Simulation summary

When NaCd$_2$InS$_4$ (Cm, no. 8) is calculated with PBEsol+SOC, the computed bandgap is 1.1 eV.

We ran HSE06 on the (010) facet of Sr$_2$Sc$_2$O$_5$ (C2/m, no. 12) (slab thickness = 4.1 Å) and found that its computed bandgap is 4.0 eV.

We ran MS2 on a 2D sheet of SiTe (silicon monotelluride) (Cmc2$_1$, no. 36) (3-layer) and found that its computed bandgap is 0.8 eV. In the lab, bulk SiTe (amorphous) shows an optical gap of 1.24 eV (mobility edge to mobility edge transition, pump-probe reflectivity).

When the (010) facet of Y$_6$GeTe$_3$Se$_2$ (C2/m, no. 12) (slab thickness = 18.6 Å) is calculated with r²SCAN, the computed bandgap is 0.0 eV.